compound	symmetry	case	functional	atomic volume [Å³/atom]
Ta2CoRu5	I4/mmm	at 3 GPa	r²SCAN+SOC	14.0
MgAgAl₄	C2/m	-	PET-OMat-S (machine-learned potential)	17.6